First-principles data

rigid-ion Morse (force field) predicts that a (100)-oriented surface of monoclinic GeO4Si (C2/m) (8.7-Å-thick slab) has a surface energy of 1.5 J/m².
PET-OMat-S (machine-learned potential) predicts that a (10-10)-oriented surface of hcp Au (5.0-Å-thick slab) has a surface energy of 0.6 J/m². In experiments on Au (Fm-3m), the mean surface energy is 1.35 J/m² (solid-vapor interface).
r2SCAN gives a (11-20)-oriented surface of trigonal CdTe2Zn (P3m1) (6.6-Å-thick slab) a surface energy of 0.2 J/m².
PBE predicts that a (110)-oriented surface of orthorhombic AlSiY (Cmcm) (11.2-Å-thick slab) has a surface energy of 1.4 J/m².
PET-OMAD-S (machine-learned potential) predicts that the (11-20) surface of Ga5As2Sb3 (R3m) (6.4 Å film) has a surface energy of 0.5 J/m².
PBE+rVV10L predicts that a (100)-oriented surface of tetragonal CuPSiZr (P4/nmm) (7.1-Å-thick slab) (remark: doubtful: it includes the strain energy of another functional's geometry) has a surface energy of 2.0 J/m².
PBEsol gives a (001)-oriented surface of cubic B12Y (Fm-3m) (7.5-Å-thick slab) a surface energy of 4.0 J/m².
PET-MAD-S 1.6 (machine-learned potential) gives a (11-20)-oriented surface of rhombohedral Al7Mg (R-3m) (5.8-Å-thick slab) a surface energy of 0.9 J/m².
WC gives a (111)-oriented surface of cubic Ga3Ti (Pm-3m) (6.8-Å-thick slab) (remark: doubtful: it includes the strain energy of another functional's geometry) a surface energy of 0.8 J/m².
PBE+D3(BJ) predicts that a (0001)-oriented surface of low quartz (O2Si) (9.1-Å-thick slab) has a surface energy of 2.4 J/m². Measurements on O2Si (quartz, P3121) find a mean surface energy of 0.78 J/m² (powder).
PBEsol+D3(BJ) gives a (10-10)-oriented surface of w-AlN (10.8-Å-thick slab) (remark: doubtful: it includes the strain energy of another functional's geometry) a surface energy of 2.9 J/m².
MACE-MPA-0 (machine-learned potential) predicts that a (100)-oriented surface of orthorhombic MoSi4W (Cmmm) (11.2-Å-thick slab) has a surface energy of 2.1 J/m².
r2SCAN predicts that a (110)-oriented surface of B2 MnPd (Pm-3m) (17.4-Å-thick slab) (remark: not the ground state; doubtful: it includes the strain energy of another functional's geometry) has a surface energy of 1.4 J/m².
SCAN predicts that a (11-20)-oriented surface of rhombohedral Cd5STe4 (R3m) (9.2-Å-thick slab) (remark: doubtful: it includes the strain energy of another functional's geometry) has a surface energy of 0.2 J/m².
PET-OMat-S (machine-learned potential) predicts that a (110)-oriented surface of cubic AgAuIn (F-43m) (6.8-Å-thick slab) has a surface energy of 0.6 J/m².
PBEsol predicts that a (001)-oriented surface of AlBMo MAB phase (9.3-Å-thick slab) has a surface energy of 3.1 J/m².